Computed values

Compound & Space group & Case & Functional & Remark & Result & experiment \\
\hline
Po₃Sb₂ & R3̄m & - & LDA & - & formation energy -0.04 eV per atom & - \\
Ga₂InB₃As₆ & P3m1 & - & r2SCAN & - & calculated band gap 0.00 eV & - \\
CoIrTi₄ & P4/mmm & - & r2SCAN & doubtful & net magnetic moment 0.08 μB per atom & - \\
Cd₅FeY & P4/mmm & (110) plane strained biaxially by -0.8% & HSE12 & not the ground state & density of states within about 0.4 eV of the Fermi level 0.408 states/eV per atom; largest spin moment on one atom 3.172 μB & - \\
stillwellite-type lead borophosphate & - & - & r2SCAN & - & hole mass (harmonic mean over directions) 1.940 m_e; median energy of the optical transitions 10.35 eV & - \\
TiCoCu & I4mm & at 7.5 GPa & LDA (VWN) & - & density of states within about 0.2 eV of the Fermi level 0.760 states/eV per atom; mean Fermi velocity 2.116 10⁵ m/s; largest spin moment on one atom 0.000 μB & - \\
CrTi₄CN₄ & I4mm & - & PBEsol+DMFT & - & largest lasting moment of a d shell in the paramagnet 2.218 μB; largest instantaneous moment of a d shell 2.667 μB & - \\
Co₅MoNb₆ & Immm & - & SevenNet-0 (machine-learned potential) & - & lowest optical phonon at the zone centre (negative if imaginary) -132.7 cm⁻¹ & - \\
Al₂LuYO₆ & P3̄m1 & - & SCAN & - & volume 11.5 Å³ per atom & - \\
CrRu2Ir6 & C2/m & +0.8% biaxial strain in the (001) plane & r2SCAN & - & density of states within about 0.2 eV of the Fermi level 0.879 states/eV per atom; energy relative to the unstrained cell 3.920 meV/atom; mean in-plane stress, positive in tension 5.518 GPa & - \\
TiNi5Cu2 & I4/mmm & -0.8% biaxial strain in the (001) plane & HSE12 & - & volume 11.1 Å³ per atom & - \\
Hg₂PoTe & P4/mmm & ε = +3% along [110], all other strain components zero & r2SCAN & - & density of states within about 0.2 eV of the Fermi level 0.617 states/eV per atom; mean Fermi velocity 7.187 10⁵ m/s; uniaxial stress, positive in tension 2.071 GPa & - \\
Fe₅B₂Si & I4/mcm & - & r2SCAN-L & - & density of states within about 0.4 eV of the Fermi level 0.717 states/eV per atom; spin polarisation near the Fermi level -39.57 %; largest spin moment on one atom 2.333 μB & - \\
BiScO₃ & Cc & - & PBEsol & - & lattice constant a 9.823 Å; lattice constant b 5.781 Å; lattice constant c 10.01 Å; density 7.439 g/cm³; mean distance to the nearest neighbour 2.104 Å; β of the conventional cell 108.5 ° & - \\
In₃Nb₄ & I4/mmm & - & PBEsol & - & density of states within about 0.2 eV of the Fermi level 0.638 states/eV per atom & - \\
delafossite copper gallium oxide & - & +3.38% shear deformation between [11̄00] and [0001] & PBEsol+D3 & - & energy relative to the unstrained cell 0.865 meV/atom; shear stress 0.705 GPa & - \\
Ni₇Zr & P6̄m2 & constrained to the NbNi₇ lattice & PET-OMat-S (machine-learned potential) & - & bulk modulus 206 GPa & - \\
SnBrI & Pnma & (001) plane strained biaxially by +1% & LDA & - & mean electron effective mass 0.40 electron masses & - \\
MoCo5 & Cmmm & - & HSE06 & doubtful: it relaxed to a cell whose proportions differ from the given one's by over 8% & volume 12.5 Å³ per atom & - \\
Pb₃Sb₂O₈ & C2/m & - & r2SCAN+rVV10 & - & mean distance from the Sb site to its 4 nearest neighbours 1.919 Å & - \\
ScBaGeF & P4/nmm & - & r2SCAN & - & volume 25.3 Å³ per atom & - \\
Ir₃Ru₁₃ & P4/mmm & - & r2SCAN & - & formation energy 0.42 eV per atom & - \\
In2ScN3 & P3m1 & - & LDA & - & mean electron effective mass 0.14 electron masses & - \\
Ru₂LaSrGe₂ & P4mm & - & HISS & - & volume 22.9 Å³ per atom & - \\
GaPdCl₆ & P1̄ & - & MS-PBEl & - & density of states within about 0.2 eV of the Fermi level 0.628 states/eV per atom & - \\
SnCo₄Sc₅ & P4/mmm & - & PBEsol & - & net magnetic moment 0.04 μB per atom & - \\
AlIrTiCa & F4̄3m & - & PBEsol & - & lowest optical phonon at the zone centre (negative if imaginary) 152.4 cm⁻¹; birefringence (extraordinary less ordinary index) 0.000 & - \\
C₆H₄FNO₂ & P1 & 2 GPa & HSE06+BSE & - & binding energy of the lowest direct exciton 2.396 eV; energy of the lowest bright exciton 2.951 eV & - \\
NbZrSe₂Te₂ & P3̄m1 & - & LDA+SOC & - & density of states within about 0.2 eV of the Fermi level 0.706 states/eV per atom & - \\
BaB6 & Pm-3m & - & r2SCAN & - & formation energy -0.50 eV per atom & formation enthalpy = -0.493 eV/atom (298 K) \\
C18H10F2N2S4 & P-1 & - & HSE06+D3(BJ) & doubtful: it includes the strain energy of another functional's geometry & formation energy -0.07 eV per atom & - \\
SnNiIr₂ & P4/mmm & - & LAK & - & density of states within about 0.2 eV of the Fermi level 0.742 states/eV per atom; mean Fermi velocity 3.438 10⁵ m/s & - \\